Calculated properties

The (110) surface of zinc-blende NbN in F-43m (8.4 Å film) was studied in PBE, where its work function equals 4.29 eV. Experiment gives NbN (phase not stated) a work function of 3.92 eV.